Computed values

GGA-PBEsol run on Ti2N2O (space group P-3m1) finished: formation energy = -1.8 eV per atom
GGA-PBEsol run on Al4 S4 Se1 Te1 (space group C2/m) finished: formation energy = -0.5 eV per atom
r²SCAN run on CsRhS2 (space group R-3m) finished: formation energy = -0.9 eV per atom
MS-PBEl run on Be2 Cd1 Te3 (space group I4/mmm) (remark: doubtful: it includes the strain energy of another functional's geometry) finished: formation energy = 0.1 eV per atom
PET-MAD-S 1.6 (machine-learned potential) run on Mg6 S1 Se4 Te1 (space group C2/m) finished: formation energy = -1.4 eV per atom
r²SCAN run on niobium trialuminide (space group Pmm2) finished: formation energy = -0.3 eV per atom [measured: NbAl3 (I4/mmm): formation enthalpy -28.4 kcal/mol (298 K)]
DFT-LDA run on Ge1 S1 Se3 Sn1 (space group P3m1) (remark: doubtful: it includes the strain energy of another functional's geometry) finished: formation energy = -0.2 eV per atom
GGA-PBEsol run on Nb1 O5 Ta1 (space group P4/nmm) finished: formation energy = -2.8 eV per atom
GGA-PBEsol run on Cd4 Mg1 S1 Se4 (space group R3m) finished: formation energy = -0.7 eV per atom
OFR2 run on LuFeNO (space group P4/mmm) finished: formation energy = -1.5 eV per atom
GGA-PBEsol run on C1 Si3 Sn6 (space group I-4m2) finished: formation energy = 0.4 eV per atom
rVV10 run on Fe3 Ni1 Zr2 (space group R-3m) (remark: not the ground state) finished: formation energy = -0.3 eV per atom
GGA-PBEsol run on O6 Ru1 Sr2 Zn1 (space group C2/m) finished: formation energy = -2.0 eV per atom
r²SCAN run on Mo3Mn5 (space group P4/mmm) (remark: doubtful) finished: formation energy = 0.2 eV per atom
GGA-PBEsol run on Ca3 O8 P2 (space group Cmce) finished: formation energy = -2.9 eV per atom [measured: Ca3 O8 P2 (β (low-temperature form), R3c): formation enthalpy -984.9 kcal/mol (298 K)]
vdW-DF3-opt1 run on Ag5 Si2 Y2 (space group P4/mmm) finished: formation energy = -0.3 eV per atom
PET-OMat-S (machine-learned potential) run on Al1 Co1 Cu1 Ti1 (space group F-43m) finished: formation energy = -0.4 eV per atom
MS0 run on Hg3 Se2 Sn3 Te4 (space group C2/m), C2/m ordering, 50% unlike pairs (remark: doubtful: it includes the strain energy of another functional's geometry) finished: formation energy = -0.2 eV per atom
GGA-PBEsol run on RbCdCO3H (space group P-6m2) finished: formation energy = -1.2 eV per atom
GGA-PBEsol run on Ga5 N1 P4 (space group Imm2) finished: formation energy = -0.3 eV per atom
r²SCAN run on Zr2Re2STe7 (space group P3m1) (remark: doubtful: it includes the strain energy of another functional's geometry) finished: formation energy = -0.5 eV per atom
GGA-PBEsol run on As1 La1 Sb1 Y1 (space group R3m) finished: formation energy = -1.4 eV per atom
MACE-MPA-0 (machine-learned potential) run on Co1 Fe4 Si2 (space group R-3m) finished: formation energy = -0.3 eV per atom
N12 run on Mo2 N4 V1 Zr1 (space group P-1) (remark: doubtful: it includes the strain energy of another functional's geometry) finished: formation energy = -0.7 eV per atom